DFT results

crystal & space group & method & remark & mixing enthalpy with respect to Cm Sn₃Ge₃Se₄Te₂ and Cm Sn₃Ge₃S₄Te₂ [meV per atom] \\
\hline
Sn₃Ge₃Se₃STe₂ & Cm & r²SCAN & doubtful: it includes the strain energy of another functional's geometry & -2.100 \\